CaHSI [P6_3mc] by a fit to the RPA's screening (on r2SCAN's bands) -> screening parameter μ 1.19 Å⁻¹
Hg2MoSe2 [P3m1] by a fit to the RPA's screening (on r2SCAN's bands) -> screening parameter μ 1.28 Å⁻¹
SnP2Se2S4 [P1] by a fit to the RPA's screening (on r2SCAN's bands) -> screening parameter μ 1.23 Å⁻¹
Li2MgS2 [P6_3mc] by a fit to the RPA's screening (on r2SCAN's bands) -> screening parameter μ 1.18 Å⁻¹
rhombohedral YOCl by a fit to the RPA's screening (on r2SCAN's bands) -> screening parameter μ 1.36 Å⁻¹
Rb2Sn2O3 [R-3m] by a fit to the RPA's screening (on r2SCAN's bands) -> screening parameter μ 1.19 Å⁻¹
SrMgZnN2 [P3m1] by a fit to the RPA's screening (on r2SCAN's bands) -> screening parameter μ 1.36 Å⁻¹
CsCl-type RbI [Pm-3m] by a fit to the RPA's screening (on r2SCAN's bands) -> screening parameter μ 1.17 Å⁻¹
Ca3AsHCl2 [P4/mmm] by a fit to the RPA's screening (on r2SCAN's bands) -> screening parameter μ 1.17 Å⁻¹
Ba2Sr2Bi2O9 [P-3m1] by a fit to the RPA's screening (on r2SCAN's bands) -> screening parameter μ 1.34 Å⁻¹
KTl3Cl4 [P4/mmm] by a fit to the RPA's screening (on r2SCAN's bands) -> screening parameter μ 1.23 Å⁻¹
BaGaSiH [P3m1] by a fit to the RPA's screening (on r2SCAN's bands) -> screening parameter μ 1.20 Å⁻¹
Ca2CuZn2P3 [P6_3/mmc] by a fit to the RPA's screening (on r2SCAN's bands) -> screening parameter μ 1.28 Å⁻¹
Sr3PBr3 [Pm-3m] by a fit to the RPA's screening (on r2SCAN's bands) -> screening parameter μ 1.16 Å⁻¹
SrAgAs [P6_3/mmc] by a fit to the RPA's screening (on r2SCAN's bands) -> screening parameter μ 1.24 Å⁻¹
chalcopyrite LiGaTe2 by a fit to the RPA's screening (on r2SCAN's bands) -> screening parameter μ 1.11 Å⁻¹